Calculated properties

monoclinic CuF2 in P21/c, no. 14 by the RPA on formation and cohesion (on r2SCAN's orbitals) => random-phase-approximation (RPA) formation energy -1.75 eV per atom, RPA cohesive energy 3.32 eV per atom; vs experiment: formation enthalpy -542.7 kJ/mol, or -1.875 eV/atom (298 K), cohesive energy 3.55 eV per atom (heats of formation)
HoCdMnScO6 in P-1 by r2SCAN+U => heat of formation -2.83 eV per atom